Crystal; System; Method; Remark; Et − Ev (+1/-1), a-In2O3 [eV]; Ec − E(+1/-1), amorphous In2O3 [eV]; Et − Ev (+1/-1), a-HfO2 [eV]; Ec − E(+1/-1), amorphous HfO2 [eV]
substitutional In on an Hf site near the amorphous HfO2/amorphous In2O3 interface; 5.4 Å into the amorphous HfO2 from interface 1, at a site bonded to 7 O; HSE06 hybrid DFT; "one site in one model; includes a wider rearrangement of the stack; involves a charge at which the stack's own anions bond to each other; this method missed its lab check"; 1.12; 0.92; 1.38; 4.17